First-principles data

Formula; Case; Method; Restoring force on OH at 5.79 fs [eV/Å]; Restoring force on OH at 12.15 fs [eV/Å]; Restoring force on OH at 19.34 fs [eV/Å]; Restoring force on OH at 26.09 fs [eV/Å]; Restoring force on OH at 35.02 fs [eV/Å]; Restoring force on OH at 45.38 fs [eV/Å]
hydroxylated monoclinic HfO2(001), with 7.6 bridging OH per nm²; recoil ejection of OH from the surface, kick along the outward normal to the group OH as a whole, which has 2 O-Hf bonds to the surface and whose O lies 0.51 Å below the highest atom, 1.06 nm² cell at 0 K, one trajectory after a recoil of 7.952 eV; r2SCAN molecular dynamics; 3.07; 2.93; 2.20; 1.66; 1.22; 0.76